DFT results

In₉Ga₃SbSe₁₁ (space group Cm), dopants on nearby sites
functional: r2SCAN+D3(BJ)
shortest distance between the two Sb atoms: 2.919 Å